Formula; Case; Functional; Result
isolated neutral Cd–W atom pair; positive sign corresponds to δ+ on W, lowest electronic state obtained; scalar-relativistic r2SCAN; "dipole at 0.4 Å internuclear separation -0.45 D; dipole at 0.45 Å internuclear separation 1.62 D; dipole at 0.5 Å internuclear separation 2.63 D; dipole at 0.6 Å internuclear separation -0.96 D; dipole at 0.7 Å internuclear separation 3.72 D; dipole at 0.8 Å internuclear separation 3.36 D"
gaseous B(CF3)Cl2; -; PBE0-D3(BJ); "dipole moment 1.55 D; HOMO level -9.76 eV; calculated H-L gap 7.28 eV; ZPE correction to the electronic energy 55.2 kJ mol⁻¹; S°(298 K) 365 J/(mol K); wavenumber of the strongest IR-active mode in the harmonic approximation 1045 cm⁻¹"